Computed values

r2SCAN gives the (10-10) surface of SnBr2 [P63/m] (14.3 Å film) a surface energy of 0.06 J m⁻².
MS1 predicts that the (10-10) surface of SrPd2In [P63/mmc] (4.0 Å film) (remark: doubtful: it includes the strain energy of another functional's geometry) has a surface energy of 1.10 J m⁻².
HSE06 predicts that Na replacing Cd (Na(Cd)) in Cd2GeAs4 [Pnma, no. 62] (substituted fraction x = 1/8) has a calculated largest spacing between adjacent energy levels near the Fermi level of 0.539 eV and a calculated E_gap (HOMO-LUMO) of 0.000 eV.
PBEsol predicts that the (11-20) surface of 2H-barium nickel trioxide [P63/mmc, no. 194] (8.4 Å thick film) has a surface energy of 0.94 J m⁻².
r2SCAN gives Na2MnBr2Cl2 [Pmm2, no. 25] a mass density of 2.979 g cm⁻³, an average nearest-neighbor distance of 2.671 Å, a unit cell dimension a of 3.913 Å, a b-axis lattice constant of 11.46 Å, a c-axis lattice parameter of 8.245 Å and an avg. distance from Na to its 6 NNs of 2.863 Å.
PBEsol gives a neutral C antisite on the Si site (C(Si)) (site 3 of 4) in ZrMoSi4C6 [Pmm2, no. 25] (supercell size: 48 atoms) a N(E) within ~0.4 eV of E_F of 0.211 states/eV per atom.
r2SCAN+D3(BJ) gives a 2D sheet of ZrS2Br2 [P-1, no. 2] (1L) a heat of formation of -1.48 eV atom⁻¹.
HSEsol gives a neutral Cu-on-In antisite (12-fold site) in YCuIn5 [P4/mmm] (28-atom cell) a N(E) within ~0.4 eV of E_F of 0.373 states/eV per atom.